Simulation summary

Within PBEsol + Boltzmann transport with electron-phonon scattering, fcc PdH (remark: the same calculation in r2SCAN missed its lab check; the lattice has imaginary phonons at 295 K in one or more functionals; the phonons aren't converged) is found to have a phonon-limited electrical resistivity at 295 K of 39.1 μΩ-cm and an electron mean free path at 295 K, ρλ/ρph of 2.23 nm. O on As's site next to O on As's site in zinc-blende GaAs (space group F-43m) (in its lowest form at each charge) was studied in HSE06, where its relaxation volume (charge state +2, electron reservoir at the VBM) equals -23.8 Å3, its relaxation volume of the defect with charge +2, electron chemical potential at the CBM equals 14.0 Å3, its minimum dE_f/dε over defect orientations for biaxial tensile strain in the (001) plane, q = +2, EF at the VBM equals 109 meV/%, its maximum dE_f/dε over defect orientations for biaxial tensile strain in the (001) plane, q = +2, EF at the VBM equals 130 meV/%, its lowest slope of formation energy vs. tensile strain among defect orientations, uniaxial stress along [110], charge +2, Fermi level at the valence band maximum equals -33 meV/% and its max. dE_f/dε over orientations (uniaxial stress ∥ [110], tensile ε > 0, q = +2, EF = E_VBM) equals 139 meV/%. Within r²SCAN-D4/SMD//B3LYP-D4, neutral aqueous hydrolysis of SiH2(OH)–GeH3 (a cluster mimicking SiGe) at the Si–Ge bond (pure water, 3 explicit water molecules added, via the associative pathway) (remark: this method missed its lab check) is found to have a complexation free energy at 25 °C (reactant complex minus separated reactants) of 11.7 kJ mol⁻¹, a G(first intermediate, adduct) − G(separated reactants) at 25 °C of 78.2 kJ mol⁻¹, a G(INT2) − G(separated reactants) at 25 °C (bond broken, new group on the center) of 44.0 kJ mol⁻¹, a ΔG(TS3, 2 H transfers) vs. separated reactants at 25 °C of 43.8 kJ mol⁻¹ and a G(product complex) − G(separated reactants) at 25 °C of -72.1 kJ mol⁻¹. Within r²SCAN + Landauer transport, C at the asymmetric 22° grain boundary (10 -9 -1 7)/(5 -11 6 7) in hcp Ru (lowest arrangement found, 1.69 solute atoms per nm²) (remark: this method missed its lab check on pure metals' clean boundaries; the solute changed the boundary's structure) is found to have a ΔRA relative to the clean boundary of -0.019 fΩ m², an ASR (area-specific resistance) of 0.643 fΩ m², an average probability that an electron coming from the (10 -9 -1 7) grain is reflected of 50.0 %, an average probability that an electron coming from the (5 -11 6 7) grain is reflected of 51.1 % and an area-normalized Landauer conductance of 0.7861 ×10¹⁵ S/m². decomposition of adsorbed CCCC to adsorbed CCC and adsorbed atomic carbon on Si-terminated NiSi2(111) was studied in r²SCAN+rVV10//rev-vdW-DF2 (remark: the same calculation in rev-vdW-DF2 missed its lab check; the surface itself rearranges; a much lower path may exist), where its reaction barrier measured from the adsorbed reactant equals 2.42 eV. A Zn atom (bonded to 3 O; 3.22 Å from the defect) at interstitial H (charge -1; as H on metal; nearest metals Zn at 1.7 Å, Ga at 1.8 Å, In at 2.6 Å, Ga at 3.2 Å and Zn at 3.2 Å) in a-In–Ga–Zn–O with cation ratio In:Ga:Zn = 3:1:2 was studied in r2SCAN (remark: not checked against measurements; a learned potential made the glass; usually not the lowest form at this charge; without the cell's charged background, about 0.2 eV higher per unit of positive charge; with the core hole its sign may differ), where its initial-state chemical shift of the Zn 1s binding energy from its mean in the defect-free film equals 0.61 eV and its initial-state Zn 1s core-level binding energy shift relative to the same atom in the defect-free structure equals -0.11 eV. One CH4 molecule in low-density amorphous SiO2 (at the top of the barrier for crossing a ring of 9 Si and 9 O at one periodic cell's bottleneck, centred 2.6 Å from the nearest atom of the undisturbed structure, closest gas–glass contact H–O 2.38 Å) was studied in r²SCAN+rVV10 (remark: the glass is a bond-switching model), where its net Bader charge on the molecule equals 0.01 e, its longest molecular bond length equals 1.089 Å, its maximum atomic displacement of the glass equals 0.33 Å and its glass deformation energy E_def equals 0.15 eV. Within harmonic transition-state theory on r²SCAN+rVV10//rev-vdW-DF2, scission of CH3OH* into CH2OH* and H* on the (011) face of IrSi terminated by Si (axes b < a < c) (remark: the same calculation in rev-vdW-DF2 missed its lab check on barriers) is found to have a log₁₀ of the forward rate constant kf (s⁻¹) at 200 °C of -3.2, a log₁₀ of the forward rate constant kf (s⁻¹) at 300 °C of -0.5, a log₁₀ of the forward rate constant kf (s⁻¹) at 400 °C of 1.3, a common logarithm of the rate constant of the back reaction in s⁻¹ per site, at 300 °C and unit coverages of 0.1 and a reactive sticking coefficient at 300 °C (log10) of -7.0. The point defect C_i in ZrSiO4 (space group I41/amd) (in the most stable geometry along its diffusion pathway) was studied in PBEsol (remark: a rival form or path lies close; not checked against measurements), where its lowest diagonal component of the elastic dipole tensor in its principal axes, for charge state +4 and a Fermi level at the valence band edge (positive if it swells the crystal) equals 8.1 eV, its intermediate principal double-force moment of the defect (elastic dipole, positive = expansive), charge +4, Fermi level at the top of the valence band equals 11.4 eV and its highest principal component of the elastic dipole tensor, P_max (charge state +4, Fermi level at the valence band maximum, positive for expansion of the host) equals 20.0 eV. One N2 molecule in amorphous Ta2O5 network (lowest-energy site in one cell, centered 2.61 Å from the nearest atom of the pristine glass, shortest contact N–O 2.59 Å) was studied in rev-vdW-DF2 on r²SCAN+rVV10 geometries (remark: not checked against measurements; a learned potential made the glass), where its solution energy (relative to the free gas, negative if bound) equals 0.07 eV. Within HSE06-D3(BJ)//r²SCAN+rVV10, the reaction In(CH3)2* + F* + CH4(g) → In(CH3)3* + HF(g) at a top In atom (originally bonded to 3 O and 3 F) on fluorinated bixbyite In2O3(111), with 3.4 F per nm² (1.78 nm² cell) (remark: not checked against measurements; a state may be metastable) is found to have a reaction energy ΔE for taking up the ligand of 2.18 eV. W on Ga's site in wurtzite GaN (space group P63mc) (in its lowest form at each charge) was studied in r2SCAN (remark: not checked against measurements), where its lowest diagonal component of the elastic dipole tensor in its principal axes, for charge state +3 and a Fermi level at the valence band edge (positive if it swells the crystal) equals 3.4 eV, its intermediate principal double-force moment of the defect (elastic dipole, positive = expansive), charge +3, Fermi level at the top of the valence band equals 15.0 eV and its highest principal component of the elastic dipole tensor, P_max (charge state +3, Fermi level at the valence band maximum, positive for expansion of the host) equals 15.0 eV. Within r²SCAN+rVV10, the reaction Zr(NMe2)4 → Zr(NMe2)3* + NMe2* (Zr(NMe2)4 = tetrakis(dimethylamido)zirconium) at a full inhibitor layer of acetylacetone (enol) (bound by Hacac → C5H7O2* + ½ H2; 2.7 per nm²), less one molecule per cell, on bare Cu(111) slab (1.48 nm² supercell) (remark: the inhibitors move aside, over an unknown barrier) is found to have a length of the reacting Zr–N bond in the transition-state structure of 3.05 Å, a length of the reacting Zr–Cu bond in the transition-state structure of 2.86 Å and a length of the reacting N–Cu bond in the transition-state structure of 1.99 Å. the Re–Bi pair (neutral atoms, isolated) (CM-frame energies, classical scattering off the repulsive wall of the lowest electronic state found) was studied in scalar-relativistic ωB97M-V (remark: not checked against measurements), where its MTCS at 100 eV equals 6.15 Å², its MTCS at 300 eV equals 4.01 Å², its MTCS at 1000 eV equals 2.35 Å² and its MTCS at 3000 eV equals 1.36 Å². an R-stacked bilayer of trigonal prismatic MoS2 with the top-layer anions directly above the bottom-layer metal atoms (compressive normal stress of 8 GPa across the layers, letters run bottom to top, capital letters denote anions) was studied in rev-vdW-DF2 (remark: not checked against measurements), where its energy of the valence band top measured from the vacuum level above equals -5.286 eV and its CB edge position vs. top vacuum level equals -4.632 eV. V_O near the a-Al2O3/a-In3GaZn2O8 interface (2.1 Å into the amorphous Al2O3 from interface 2, total charge +1, reaction: H in the O vacancy → the vacancy + H on a nearby anion) was studied in HSE06 + transition-state theory with a kT/h prefactor (remark: one path at one site in one model; the products have a lower arrangement; not checked against measurements), where its log10(k_rev/s⁻¹) with zero-point energy correction at 125 °C equals 7.4 and its log10(k_rev/s⁻¹) with zero-point energy correction at 400 °C equals 9.9.